First-principles data

| crystal | space group | case | functional | result |
|---|---|---|---|---|
| NTi3Zn2 (001) surface | No. 213 | 5.1 Å film | HSE06 | work function 3.67 eV |
| Ag3Bi2CsRb2 | No. 166 | Hg on the Ag site (HgAg), 1 in 12 | HSE06 | calculated HOMO-LUMO gap 0.000 eV |